Simulation summary

B3LYP-D4/C-PCM run on the intermediate in the aqueous cleavage of the Ge-O bond of Ge(OH)3-OGe(OH)3 (a cluster model of GeO2) by acid hydrolysis with H3O⁺, no further explicit waters, etchant at 1 mol/L, associative path; at this point: adduct finished: germanium–oxygen separation along the bond to the leaving group = 2.002 Å
B3LYP-D4/C-PCM run on third intermediate in the aqueous cleavage of the Ge-O bond of GeF3-OSi(OH)3 (a cluster model of a silicate of Ge) by H2O2 (keeping its O-O bond), 3 further explicit waters, etchant at 1 mol/L, associative path; at this point: adduct finished: germanium–oxygen separation along the bond to the leaving group = 2.053 Å
B3LYP-D4/C-PCM run on first transition state in the aqueous cleavage of the Ge-O bond of Ge(OH)3-OSiH3 (a cluster model of SiGe's oxide) by HF, 6 further explicit waters, etchant at 1 mol/L, associative path; at this point: Ge-F forms finished: germanium–oxygen separation along the bond to the leaving group = 1.778 Å, magnitude of the imaginary vibrational frequency = 84 cm⁻¹, bond-forming Ge–F distance = 2.545 Å, angle between the forming bond and the leaving-group bond = 173 degrees
B3LYP-D4/C-PCM run on TS2 for H3O⁺-promoted hydrolytic cleavage of the Ge–O bond of Ge(OH)3–OGe(OH)3, a cluster model of GeO2, in water, 4 further explicit waters, etchant at 1 mol/L, associative path; at this point: H transfer finished: germanium–oxygen separation along the bond to the leaving group = 1.926 Å, magnitude of the imaginary vibrational frequency = 502 cm⁻¹